| Compound | Symmetry | observed | Method | Result |
|---|---|---|---|---|
| LiY2AgTe4 | P-4, tetragonal | - | r2SCAN+rVV10 | crystal density 5.62 g/cc; energy above the lowest-energy combination of other phases 30 meV/atom; E_coh per atom 4.21 eV per atom |
| LaAsS | Pnma, orthorhombic | - | r2SCAN+rVV10 | crystal density 5.74 g/cc; energy above the lowest-energy combination of other phases -101 meV/atom; E_coh per atom 5.38 eV per atom; D(E_F) 0.00 per eV per atom |
| Pd9Au2Hg2SnSb2 | Cmmm, orthorhombic | - | DFT (r2SCAN) | crystal density 12.29 g/cc; E_coh per atom 3.64 eV per atom; D(E_F) 0.333 per eV per atom |
| RbIn2Te4 | Cmce | - | r2SCAN+rVV10 | crystal density 5.27 g/cc; energy above the lowest-energy combination of other phases 47 meV/atom; E_coh per atom 2.92 eV per atom |
| Hf3Si4AsTe | Cmcm, orthorhombic | - | DFT (r2SCAN) | crystal density 8.66 g/cc; E_coh per atom 5.45 eV per atom; D(E_F) 0.215 per eV per atom |
| SbTe2 | P-3m1 | - | r2SCAN+D4 | crystal density 6.49 g/cc; energy above the lowest-energy combination of other phases 68 meV/atom; D(E_F) 0.68 per eV per atom |
| YFeGe2O7 | C2/m, monoclinic | - | r2SCAN+U | crystal density 4.90 g/cc; energy above the lowest-energy combination of other phases 24 meV/atom |
| skutterudite Ge3Ir2S3 | - | IrGe1.5S1.5 (alloy, skutterudite-type): density 8.12 g/cm³ (298 K, X-ray diffraction) | DFT (r2SCAN) | crystal density 8.01 g/cc; energy above the lowest-energy combination of other phases -105 meV/atom; E_coh per atom 4.92 eV per atom |
| Ti13C12Bi | P3m1, trigonal | - | DFT (PBEsol) | crystal density 5.83 g/cc; energy above the lowest-energy combination of other phases 28 meV/atom; D(E_F) 0.16 per eV per atom |
| TiClF3 | I41/a, tetragonal | - | DFT (r2SCAN) | crystal density 2.22 g/cc; energy above the lowest-energy combination of other phases 19 meV/atom; E_coh per atom 4.90 eV per atom |
| AgTi6V3NS17 | Cm, monoclinic | - | DFT (r2SCAN) | crystal density 3.24 g/cc; energy above the lowest-energy combination of other phases 48 meV/atom; E_coh per atom 4.83 eV per atom; D(E_F) 0.13 per eV per atom |
| tricalcium silicate | I4/mcm, tetragonal | Ca3SiO5 (phase not stated): density 3.15 g/cm³ | DFT (r2SCAN) | crystal density 3.47 g/cc; E_coh per atom 6.03 eV per atom |
| Bi7MoO8(NO3)8 | Cm, monoclinic | - | r2SCAN+rVV10 | crystal density 5.98 g/cc; energy above the lowest-energy combination of other phases 145 meV/atom; E_coh per atom 3.95 eV per atom |
| LuTa3O9 | P21/m, monoclinic | - | DFT (r2SCAN) | crystal density 9.07 g/cc; energy above the lowest-energy combination of other phases 5 meV/atom; E_coh per atom 7.42 eV per atom |
| AlV2Se4 | Fd-3m, cubic | - | r2SCAN+rVV10 | crystal density 5.00 g/cc; energy above the lowest-energy combination of other phases 36 meV/atom; E_coh per atom 4.49 eV per atom; D(E_F) 0.74 per eV per atom |
| LaCoSi | P4/nmm, tetragonal | - | DFT (r2SCAN) | crystal density 6.18 g/cc; energy above the lowest-energy combination of other phases -69 meV/atom; E_coh per atom 5.08 eV per atom; D(E_F) 0.30 per eV per atom |